Calculated properties

Q: What does DFT-PBEsol give for Hg2MgSeTe2 (Cm)?
A: The bulk modulus B is 42 GPa.

Task: estimate the DFT-PBEsol result for monoclinic PbSiGe₄ (Cc, No. 9).
Answer: bulk modulus B 60 GPa

Q: What does SevenNet-l3i5 (machine-learned potential) give for RuPtP (F-43m)?
A: The bulk modulus B is 231 GPa.

Task: estimate the rVV10 result for Mo2S3Te (Pm).
Answer: bulk modulus B 50 GPa

Q: What does SevenNet-l3i5 (machine-learned potential) give for rhombohedral Be₃CdSe₃Te (R3m, No. 160)?
A: The bulk modulus B is 56 GPa.

Task: estimate the PET-MAD-S 1.6+D3(BJ) (machine-learned potential) result for tetragonal SnZnBeSiAs₄ (I4̄, No. 82).
Answer: bulk modulus B 69 GPa

Q: What does PET-OMat-S (machine-learned potential) give for hexagonal ordered Li₃As₀.₅Sb₀.₅ (P6̄m2, No. 187)?
A: The bulk modulus B is 31 GPa.

Q: What does PET-OMat-S (machine-learned potential) give for tetragonal AlPtLaSi₂ (I4mm, No. 107)?
A: The bulk modulus B is 107 GPa.